Formula	Space group	System	Method	Remark	Surface energy [J/m²]	measured
Mn2B (1 0 1) surface	I4/mcm, tetragonal	4.8 Å slab	PET-MAD-S 1.6 (machine-learned potential)	-	3.9	-
ordered In0.4Ga0.6As0.8Sb0.2 (11-20) surface	R3m, rhombohedral	6.3 Å slab	LDA	doubtful: it includes the strain energy of another functional's geometry	0.7	-
Al	Fm-3m	(001) surface, 8.0 Å film	WC	doubtful: it includes the strain energy of another functional's geometry	1.1	Al (Fm-3m): mean surface energy 0.98 J/m²
YAgSi (10-10) surface	P-62m, hexagonal	12.0 Å slab	MACE-MPA-0 (machine-learned potential)	-	1.5	-
ordered Al0.4Ga0.6P (1 0 0) surface	I-4m2, tetragonal	3.9 Å slab	PET-OMat-S+D3(BJ) (machine-learned potential)	-	0.9	-
rock-salt TiN	Fm-3m	(001) surface, 10.6 Å film	PBEsol	doubtful: it includes the strain energy of another functional's geometry	1.5	-
MnSiSb2	P3m1	(11-20) surface, 8.1 Å film	PBEsol	-	0.3	-
Li2AuNiO4 (1 0 0) surface	I-4m2, tetragonal	10.8 Å slab	PW91	-	0.3	-
AuCd3 (1 1 1) surface	Pm-3m, cubic	7.4 Å slab	SevenNet-0 (machine-learned potential)	-	0.4	-
Ga5As2Sb3	Imm2	(100) surface, 6.3 Å film	PBEsol	-	0.6	-
WIrO4 (0 1 0) surface	Cmmm, orthorhombic	6.8 Å slab	PBE	-	1.0	-
clinocervantite (SbO2)	-	(0 0 1) surface, 9.1 Å slab	MACE-MPA-0 (machine-learned potential)	-	0.8	-
Ga3Ge2 (10-11) surface	R-3m, rhombohedral	5.3 Å slab	PET-OMAD-S (machine-learned potential)	-	0.4	-
alpha-Ga2O3	R-3c	(0001) surface, 4.5 Å film	LDA	doubtful: it includes the strain energy of another functional's geometry	1.9	-
In2AlAs3 (1 0 0) surface	Imm2, orthorhombic	4.2 Å slab	PET-MAD-S 1.6 (machine-learned potential)	-	0.5	-
InAl2Sb3	P3m1	(11-20) surface, 4.4 Å film	PBEsol	-	0.5	-
CoNi (11-20) surface	P-6m2, hexagonal	8.6 Å slab	PBEsol	-	2.9	-
BaSnS2 (0 1 0) surface	P2_1/c, monoclinic	6.0 Å slab	r²SCAN	-	0.2	-
rock salt HfC (0 0 1) surface	-	6.9 Å slab	PBE	doubtful: it includes the strain energy of another functional's geometry	1.8	HfC (phase not stated): mean surface energy 1.825 J/m² (1773 K, multiphase equilibrium)
CoNiAl2 (1 1 0) surface	P4/mmm, tetragonal	6.1 Å slab	LDA	doubtful: it includes the strain energy of another functional's geometry	2.2	-
In2WO6 (0 0 1) surface	P4_2/mnm, tetragonal	19.3 Å slab	WC	doubtful: it includes the strain energy of another functional's geometry	1.3	-
Hf2ZrMoPb2	Immm	(001) surface, 7.6 Å film	PET-MAD-S 1.6 (machine-learned potential)	-	0.7	-
half-Heusler TiFeSb (1 1 0) surface	-	4.2 Å slab	MACE-MPA-0 (machine-learned potential)	-	1.4	-
ordered In0.5Ga0.5As0.5Sb0.5 (11-20) surface	R3m, rhombohedral	6.6 Å slab	SevenNet-0 (machine-learned potential)	-	0.4	-